ordered Ta1.5Nb1.5B4 (P-1, No. 2); MS-B86bl; DOS near EF (about ±0.4 eV): 0.284 states/eV per atom
InSn3 (I4/mmm, No. 139); DFT (PBEsol); DOS near EF (about ±0.4 eV): 0.518 states/eV per atom
Zr7C2N5 (P-1, No. 2), neutral H interstitial defect, 28 atoms/cell; DFT (r2SCAN); DOS near EF (about ±0.4 eV): 0.281 states/eV per atom
Mg2La3Pt2AuIn (Amm2, No. 38); MS-PBEl; DOS near EF (about ±0.4 eV): 0.682 states/eV per atom
CaAu7 (Fm-3m, No. 225), neutral Ca on the Au site (next to 12 Au), 32 atoms/cell; DFT (PBEsol); DOS near EF (about ±0.4 eV): 0.334 states/eV per atom
Hf2InTe4 (P2/m, No. 10), neutral Te-site vacancy (5-fold site), 28 atoms/cell; optB88-vdW; DOS near EF (about ±0.4 eV): 0.430 states/eV per atom
MgGa2 (Fd-3m, No. 227), neutral Ga-site vacancy, 48 atoms/cell; DFT (PBEsol); DOS near EF (about ±0.4 eV): 0.433 states/eV per atom
MAX-phase V2GaC; mBEEF; DOS near EF (about ±0.4 eV): 0.577 states/eV per atom